Simulation summary

Compound	Case	Functional	Remark	Energy relative to the polar form [meV per 4-atom cell]
an SnS-type monolayer of GeSe	at +2% strain along the armchair axis with the other axis held, in a form with the polar displacement turned along the zigzag axis, on the polar form's lattice	PBEsol	not checked against measurements	49.41
SnS-structured SnS in the monolayer limit	at +4% strain along the zigzag axis with the other axis held, in a form with no polar shift, on the polar form's lattice	HSE06 on r²SCAN+rVV10 geometries	not checked against measurements	120.51
an SnS-type monolayer of GeS	in a form with the polar displacement along the diagonal, on its own relaxed lattice	r²SCAN	not checked against measurements	196.44
ML SnSe (structure type: SnS)	at +4% strain along the armchair axis with the other axis held, in a form with no polar shift, on the polar form's lattice	r²SCAN+rVV10	not checked against measurements	182.53
an SnS-type monolayer of SnTe	at +4% strain along the armchair axis with the other axis held, in a form with no polar shift, on the polar form's lattice	PBEsol	not checked against measurements	9.24